Computed values

When tetragonal P42/nmc ZrO<sub>2</sub> with Ce substituting 6.25% of the cations (clamped to the polar phase's (111) plane at -2% biaxial strain, in its own lowest orientation, one quasi-random Zr30Ce2O64 cell) is calculated with r2SCAN+rVV10, the mean Born effective charge of Ce is 5.41 e, the mean Born effective charge of Zr is 5.47 e and the mean Born effective charge of O is -2.73 e.
When a Ga atom (with a share of the trapped electrons; neighbours O at 1.84, 1.84 and 1.89 Å; nearest metal In at 2.59 Å; 1.61 Å from the defect) at an O vacancy (charge 0; the missing O was bonded to 1 In, 1 Ga and 1 Zn; nearest metals Ga at 1.6 Å, Zn at 1.8 Å, In at 2.0 Å, Zn at 3.4 Å and Ga at 3.5 Å) in a-InGaZnO (In:Ga:Zn = 1:2:1) is calculated with LAK ΔSCF on r2SCAN geometries (remark: not checked against measurements; a learned potential made the glass), the core-level Ga 2p binding-energy shift (relative to its element's mean in the defect-free film) is -0.65 eV.
We ran r2SCAN+rVV10//rev-vdW-DF2 on the reaction Al(C2H5)Br* → AlBr* + C2H5* on Al-terminated Al3Ta(110) (remark: this method puts whole depositions too far uphill; the surface itself rearranges) and found that its reaction energy (each species adsorbed separately) is 0.79 eV.
When an In atom (neighbours O at 2.12, 2.14, 2.15 and 2.37 Å; nearest metal Zn at 3.15 Å; 3.22 Å from the defect) with the most spin in its sphere at an O vacancy holding one H (charge 0; as H on metal; the missing O was bonded to 1 In, 1 Ga and 1 Zn; nearest metals Zn at 1.8 Å, In at 2.4 Å, Ga at 2.8 Å, In at 3.2 Å and Zn at 3.4 Å) in a-InGaZnO<sub>4</sub> at a low density of 5.53 g/cm³ is calculated with r²SCAN (remark: a learned potential made the glass; it may ionize in a larger cell; this form is never the stable one in HSE06), the net s spin on the atom (in its PAW sphere) is 0.175 electrons, the net p spin on the atom (in its PAW sphere) is 0.076 electrons and the net d spin on the atom (in its PAW sphere) is 0.002 electrons.
We ran PBE0-D3(BJ)//ωB97X-D3(BJ) on the gas-phase dissociative ionization e⁻ + GeCl3(NHMe) → GeCl3⁺ + NHMe + 2 e⁻ (remark: not checked against measurements) and found that its thermochemical threshold energy at 0 K is 11.68 eV.
When the reaction AlH(CH3)* → AlH* + CH3* on Al/Ir-terminated IrAl(110) is calculated with harmonic transition-state theory on r2SCAN+rVV10//rev-vdW-DF2 (remark: the same calculation in rev-vdW-DF2 missed its lab check on barriers; the barrier may be far too high, as the path may not begin at the reactant's lowest pose; an earlier saddle may be higher), the log10 of the backward rate constant in s⁻¹ (300 °C, per site at unit coverages) is 7.8.
When As on Al's site in MgAl2O4 spinel in Fd-3m is calculated with r2SCAN with HSE06 band edges, the highest stable charge is 2 e and the lowest stable charge is -4 e.
When the reaction Hf(OtBu)4 → C16H35HfO4* + H* (by C-H scission; Hf(OtBu)4 = tetrakis(tert-butoxo)hafnium) on clean Cu(111) (1.48 nm² cell) is calculated with rev-vdW-DF2//r2SCAN+rVV10 (remark: r2SCAN+rVV10 missed its lab check on barriers), the activation barrier (from the adsorbed state) is 1.34 eV and the transition-state energy (relative to the separated reactants) is 0.47 eV.
We ran PBEsol on r2SCAN+rVV10 geometries on a freestanding (110)-oriented film of TiO<sub>2</sub> in the α-PbO<sub>2</sub> structure (Pbcn, 6 cation layers thick) (indexed on a 4.5 × 5.5 × 4.9 Å cell, bare) (remark: not checked against measurements) and found that its surface energy (mean of both faces) is 1.04 J/m² and its magnitude of the difference between its faces' vacuum levels is 0.00 eV.
When Pca2₁ HfO<sub>2</sub> with In on 12.5% and Nb on 12.5% of the cation sites (stress-free, one quasi-random Hf24In4Nb4O64 cell, single domain, axis 1 the long one and 3 along the polarization as counted from fluorite) is calculated with LDA (remark: not checked against measurements), the elastic constant C11 is 378 GPa, the elastic constant C22 is 394 GPa, the elastic constant C33 is 379 GPa, the elastic constant C23 is 136 GPa, the elastic constant C13 is 116 GPa and the elastic constant C12 is 155 GPa.
When an O atom (bonded to 1 In and 2 Ga at 1.87 to 2.11 Å) (the higher in coupling of 2 such) in amorphous In-Ga-O with In:Ga = 1:5 (defect-free, quenched sample 1) is calculated with r2SCAN with semicore states (remark: such values missed their lab check; a learned potential made the glass), the quadrupole coupling C_Q of ¹⁷O is 5.29 MHz.
We ran DD-PBE0 on HSE06 geometries on the Zn vacancy (V<sub>Zn</sub>) in wurtzite ZnO in P6<sub>3</sub>mc (charge -1, spin 1/2, about Cs symmetry, nucleus: O with 4 Zn at 1.96 to 1.99 Å, 3.01 Å from the atom with the most spin, mean of 2 alike) and found that its isotropic ¹⁷O hyperfine coupling a is -3.57 MHz, its axial ¹⁷O hyperfine coupling b (A∥ = a + 2b) is -5.84 MHz, its quadrupole coupling eQVzz/h of ¹⁷O is -0.56 MHz and its net spin on the atom (in its Voronoi cell) is 0.031 electrons.
When perovskite SrTiO3 with 1 In for Ti and 1 Ta for Ti in 4 formula units (lowest arrangement found, stress-free, space group P1, pseudocubic axes a ≤ b ≤ c, single domain at 0 K and fixed strain) is calculated with r2SCAN+rVV10 with PBEsol's Born charges and ε∞ (remark: this method missed its lab check; the cell is polar, so this may be a frozen ferroelectric's response; omits the quantum motion that keeps real SrTiO3 non-polar), the mean static permittivity is 67.7, the static permittivity along a is 57.4, the static permittivity along b is 68.8 and the static permittivity along c is 76.7.
We ran HSE on C replacing Al (C<sub>Al</sub>) in α-AlF<sub>3</sub> in R-3c and found that its distance from the C atom to its nearest neighbour, F (charge -2) is 1.25 Å, its displacement of the C atom from the lattice site (charge -2) is 1.59 Å, its distance from the C atom to its nearest neighbour, F (charge -3) is 1.35 Å and its displacement of the C atom from the lattice site (charge -3) is 1.80 Å.
When the reaction MoOF4 → MoF4* + O* at a full inhibitor layer of aniline (bound by aniline → C6H6N* + ½ H2; 2.0 per nm²) on bare W(110) (1.48 nm² cell, gas at 10 Pa) is calculated with transition-state theory on rev-vdW-DF2//r2SCAN+rVV10 (remark: not checked against measurements; with estimated vibrations), the Arrhenius activation energy of the reaction from the adsorbed state (400 °C) is 0.20 eV, the log10 of the rate constant of the reaction from the adsorbed state in s⁻¹ (400 °C) is 11.8, the log10 of the reverse rate constant in s⁻¹ (400 °C) is 7.5 and the log10 of the reaction probability per collision (400 °C) is 0.0.
When the band of the umbrella of CH3 bonded to C (mixed with the wag of CH2 bonded to C and N; 5 modes per cell) at the reacting site after the step Hf(NEtMe)4 → Hf(NEtMe)3* + NEtMe* on bare Si(100), with buckled dimers (p(2×2)) (1.2 nm² cell) is calculated with GGA-PBEsol (remark: not checked against measurements; the product may have lower forms), the infrared intensity (per cell, field normal to the surface) is 14 km/mol.
We ran transition-state theory on HSE06-D3(BJ)//r2SCAN+rVV10 on the reaction O-HfCl3* + HCOOH → O-HfCl2(O2CH)* + HCl (co-reactant's ligand exchange; following O-H* + HfCl4 → O-HfCl3* + HCl; the grafted Hf is bonded to one O and one OH of the surface) on α-cristobalite SiO<sub>2</sub>(101) with 4.9 single Si-OH groups per nm² (1.63 nm² cell) (remark: r2SCAN+rVV10 missed its lab check on barriers; the products lie above the transition state; the saddle may be that of another motion) and found that its log10 of the rate constant of crossing the barrier in s⁻¹ (from the adsorbed state, 400 °C) is 7.0.
When extra H atom at an interstitial site near the amorphous Al<sub>2</sub>O<sub>3</sub>/amorphous In<sub>3</sub>GaZn<sub>2</sub>O<sub>8</sub> interface (0.5 Å into the amorphous In3GaZn2O8 from interface 1, bonded to 1 O at charge +1, bonded to 1 In + 1 Zn at charge -1) is calculated with TASK (remark: one site in one model; a metastable level in HSE06; the glass itself may hold the carrier; the same calculation in HSE06 missed its lab check), the transition level above valence band of amorphous In3GaZn2O8 (0/-1) is 0.55 eV.
When MoH2Cp2 adsorbed on Mo/N-terminated β-Mo2N(001) is calculated with detailed balance with unit sticking on RPBE//rev-vdW-DF2 (remark: the same calculation in rev-vdW-DF2 missed its lab check on binding energies), the log10 of the desorption rate constant in s⁻¹ (200 °C) is 3.7, the log10 of the desorption rate constant in s⁻¹ (300 °C) is 6.3 and the log10 of the desorption rate constant in s⁻¹ (400 °C) is 8.0.
When subsurface O interstitial in Rh(111) (1.8 O atoms/nm², most stable site up to 2.15 Å deep) is calculated with rev-vdW-DF2, the height of O above the clean surface's top atoms is -1.17 Å, the distance from O to the nearest Rh is 1.88 Å and the Bader charge of O is -0.78 e.
We ran rev-vdW-DF2//r2SCAN+rVV10 on the reaction SiCl2(g) + H* → SiHCl2* (insertion in a surface bond) at a surface C atom at a step's edge on H-covered 4H-SiC(0001) surface with steps one bilayer high (2.62 nm² cell) (remark: not checked against measurements) and found that its adsorption energy before reaction (negative if bound) is -0.44 eV and its reaction energy (from the separated reactants to the product) is -1.04 eV.
When a slab model of the monoclinic HfO<sub>2</sub> (001) surface (P21/c, free-standing, 6 cation layers) (with 3 H2O taken up on each face per 26 Å² cell) is calculated with LDA on r2SCAN+rVV10 geometries (remark: not checked against measurements; some molecules are loosely bound and turn easily; sensitive to the arrangement of H), the magnitude of the difference between its faces' vacuum levels is 0.00 eV.
We ran transition-state theory on r2SCAN+rVV10 on the reaction Mo(CO)6 → Mo(CO)5* + CO at a full inhibitor layer of methanethiol (bound by MeSH + OH* → CH3S* + H2O; 4.5 per nm²), less one molecule per cell, on amorphous Al2O3 with 7.2 OH per nm² (1.11 nm² cell, gas at 10 Pa) (remark: not checked against measurements; from a constrained structure, not a true saddle; one patch of a glass that a learned potential made; the slab has a lower form; with estimated vibrations) and found that its log10 of the net rate per site in s⁻¹, ignoring competing reactions (150 °C) is -21.0, its log10 of the net rate per site in s⁻¹, ignoring competing reactions (250 °C) is -17.0 and its log10 of the net rate per site in s⁻¹, ignoring competing reactions (350 °C) is -14.3.
We ran CCSD(T)//ωB97X-D3(BJ) on gaseous ZnMe(GeH3) (name: (germyl)(methyl)zinc) (remark: not checked against measurements) and found that its vertical ionization energy is 9.14 eV, its adiabatic ionization energy is 8.61 eV, its adiabatic electron affinity is 0.01 eV and its anion vertical detachment energy is 0.78 eV.